Calculated properties

With r2SCAN, we obtain for LiBiO₃ (Pccn) a mean Bader basin volume (Li) of 2.9 Å³, a mean Bader basin volume (Bi) of 12.8 Å³ and a mean Bader basin volume (O) of 14.3 Å³.
Calculations on InAtBr2 (C2/m) with r2SCAN+rVV10 yield a mean Bader basin volume (In) of 16.6 Å³, a mean Bader basin volume (At) of 48.9 Å³ and a mean Bader basin volume (Br) of 37.0 Å³.
With r2SCAN, we obtain for Ag₅In₃ (Cmmm) a mean Bader basin volume (Ag) of 19.0 Å³ and a mean Bader basin volume (In) of 19.6 Å³.
With r2SCAN, we obtain for SrPtSnSi₂ (I4mm) a mean Bader basin volume (Sr) of 18.5 Å³, a mean Bader basin volume (Pt) of 26.7 Å³, a mean Bader basin volume (Sn) of 25.0 Å³ and a mean Bader basin volume (Si) of 17.9 Å³.
With r2SCAN, we obtain for Ti2WPd (P4/mmm) a mean Bader basin volume (Ti) of 10.1 Å³, a mean Bader basin volume (W) of 21.6 Å³ and a mean Bader basin volume (Pd) of 21.0 Å³.
Calculations on Ca₇HfN₆ (Ibam) with r2SCAN yield a mean Bader basin volume (Ca) of 13.9 Å³, a mean Bader basin volume (Hf) of 13.1 Å³ and a mean Bader basin volume (N) of 21.6 Å³.
Calculations on K₂ZnSiO₄ (Pca2₁) with r2SCAN yield a mean Bader basin volume (K) of 18.2 Å³, a mean Bader basin volume (Zn) of 10.7 Å³, a mean Bader basin volume (Si) of 2.8 Å³ and a mean Bader basin volume (O) of 16.2 Å³.
Calculations on YAuAl (Pnma) with r2SCAN yield a mean Bader basin volume (Y) of 15.8 Å³, a mean Bader basin volume (Au) of 34.7 Å³ and a mean Bader basin volume (Al) of 11.8 Å³.
Calculations on YCrW2O8 (P2/c) with r2SCAN+U yield a mean Bader basin volume (Y) of 12.0 Å³, a mean Bader basin volume (Cr) of 8.4 Å³, a mean Bader basin volume (W) of 9.8 Å³ and a mean Bader basin volume (O) of 12.6 Å³.
Calculations on BaCuPaSe₄ (P2₁/m) with r2SCAN+rVV10 yield a mean Bader basin volume (Ba) of 27.1 Å³, a mean Bader basin volume (Cu) of 13.2 Å³, a mean Bader basin volume (Pa) of 20.3 Å³ and a mean Bader basin volume (Se) of 29.7 Å³.
Calculations on CsCeAgSe3 (P21/m) with r2SCAN+rVV10 yield a mean Bader basin volume (Cs) of 38.1 Å³, a mean Bader basin volume (Ag) of 20.5 Å³, a mean Bader basin volume (Ce) of 19.5 Å³ and a mean Bader basin volume (Se) of 35.8 Å³.
With r2SCAN, we obtain for LBO (LiB₃O₅) a mean Bader basin volume (Li) of 3.3 Å³, a mean Bader basin volume (B) of 1.4 Å³ and a mean Bader basin volume (O) of 14.5 Å³.
Calculations on TlInGeCl₆ (P312) with r2SCAN+rVV10 yield a mean Bader basin volume (Tl) of 32.7 Å³, a mean Bader basin volume (In) of 13.7 Å³, a mean Bader basin volume (Ge) of 16.5 Å³ and a mean Bader basin volume (Cl) of 32.7 Å³.
With r2SCAN, we obtain for Np₂H₄S (R3̄m) a mean Bader basin volume (Np) of 19.3 Å³, a mean Bader basin volume (H) of 7.1 Å³ and a mean Bader basin volume (S) of 23.2 Å³.
Calculations on Ca4SnSb (P4/mmm) with r2SCAN yield a mean Bader basin volume (Ca) of 17.8 Å³, a mean Bader basin volume (Sn) of 71.0 Å³ and a mean Bader basin volume (Sb) of 65.5 Å³.
With r2SCAN+U, we obtain for Cu6CrO8 (Fm-3m) a mean Bader basin volume (Cu) of 13.7 Å³, a mean Bader basin volume (Cr) of 7.6 Å³ and a mean Bader basin volume (O) of 11.3 Å³.